Computed values

According to DFT-PBE, Si₂GeSb₄ [#11] has a mean distance from the Sb site to its 3 nearest neighbours of 2.710 Å.